Simulation summary

orthorhombic LiSi$_{7}$B$_{6}$ [Cmce, no. 64], compare: mixture
functional: RPBE against the same mixture relaxed again
energy above the competing-phase mixture (RPBE): 52 meV/atom

Li3Y13O10N6 [P4/mmm], compare: mixture
functional: RPBE against the same mixture relaxed again
energy above the competing-phase mixture (RPBE): 69 meV/atom

cubic Ca$_{3}$NdO$_{4}$ [Pm$\bar{3}$m, no. 221], compare: mixture
functional: RPBE against the same mixture relaxed again
energy above the competing-phase mixture (RPBE): 94 meV/atom

Sn2GeAs2 [R-3m], compare: mixture
functional: RPBE against the same mixture relaxed again
energy above the competing-phase mixture (RPBE): 94 meV/atom

Mg4W3Mo3O16 [P3m1], compare: mixture
functional: RPBE against the same mixture relaxed again
energy above the competing-phase mixture (RPBE): 36 meV/atom

tetragonal LuZrCdTl$_{5}$ [P4/mmm, no. 123], compare: mixture
functional: RPBE against the same mixture relaxed again
energy above the competing-phase mixture (RPBE): 63 meV/atom

hexagonal SrMg$_{3}$Cd$_{2}$ [P6/mmm, no. 191], compare: mixture
functional: RPBE against the same mixture relaxed again
energy above the competing-phase mixture (RPBE): 4 meV/atom

monoclinic Ga$_{2}$Ge$_{3}$O$_{9}$ [Cm, no. 8], compare: mixture
functional: RPBE against the same mixture relaxed again
energy above the competing-phase mixture (RPBE): 16 meV/atom

cubic In$_{3}$S$_{4}$ [Fd$\bar{3}$m, no. 227], compare: mixture
functional: RPBE against the same mixture relaxed again
energy above the competing-phase mixture (RPBE): 64 meV/atom

cubic PtAg$_{3}$ [Pm$\bar{3}$m, no. 221], compare: mixture
functional: RPBE against the same mixture relaxed again
energy above the competing-phase mixture (RPBE): 30 meV/atom

Hf4CN3 [R-3m], compare: mixture
functional: RPBE against the same mixture relaxed again
energy above the competing-phase mixture (RPBE): 15 meV/atom